Calculated properties

With r2SCAN on HSE06 geometries, we obtain for a substitutional niobium dopant in diamond cubic Si (#227) (charge -1, spin 1, about Td symmetry, nucleus: Nb with 4 Si at 2.50 Å, part of the defect and with the most spin) (remark: transition-metal guests' couplings missed their lab check; much of the isotropic part may be the PAW potential's error; the PAW potential put a test molecule's isotropic part far off; the orbital term is left out, and may be large; in a test radical the isotropic part was over 25% off the all-electron value) a ⁹³Nb isotropic hyperfine coupling constant of 1.90 MHz.

With LAK on r2SCAN geometries, we obtain for an O atom (bonded to 1 In, 1 Ga and 1 Zn at 1.82 to 2.21 Å) in a-InGaZnO4 (cooling rate 270 K/ps) (sample 6, generated by quenching, no defect introduced) (remark: such values missed their lab check; a learned potential made the glass) a C_Q (e²qQ/h) of ¹⁷O of 5.10 MHz.